Simulation summary

Crystal	Space group	System	Method	Remark	Static permittivity
KNaAsH	P3m1	on the lattice of KNaPH	r2SCAN+D3(BJ)-ATM	-	10.5
wurtzite MgSe	P63mc	-	PBEsol+D3(BJ)	-	7.1
magnesium cadmium mercury sulfide MgCd2HgS4	I-42m, no. 121	-	DFT (PBEsol)	doubtful	10.7
Mg4PbSeTe4	I4/mmm, no. 139	external pressure of 4 GPa	DFT (PBEsol)	doubtful	26.3
LaAsO4	I4_1/a, no. 88	-	r2SCAN+D3(BJ)-ATM	-	14.3
Zn4SSe3	Cm, no. 8	ε_biax = -1% in the (001) plane	DFT (r2SCAN)	-	9.2
chalcopyrite AlCuTe2	-	-	DFT (PBEsol)	doubtful	11.6
CaSiAs2	I-42d, no. 122	-	DFT (PBEsol)	doubtful	24.9
SrPdO3	P6322	-	DFT (r2SCAN)	-	11.0
indium aluminum phosphide In3Al4P7	R3m, no. 160	-	DFT (PBEsol)	-	11.8
rubidium cesium scandium selenide RbCsSc2Se4	P-6m2, no. 187	-	DFT (PBEsol)	-	15.2
lithium thallium gallium telluride Li2TlGaTe4	I-4, no. 82	uniaxial [001] strain of -1%	DFT (PBEsol)	doubtful	12.7
scandium aluminum oxide ScAlO3	R3c, no. 161	-	DFT (PBEsol)	-	15.3
strontium palladium hydride SrPdH6	R-3m, no. 166	-	DFT (PBEsol)	-	14.0
pseudocubic In2CdSe4	-	-	DFT (PBEsol)	doubtful	11.6
magnesium cadmium zinc oxide Mg2CdZnO4	R3m, no. 160	-	DFT (r2SCAN)	-	15.2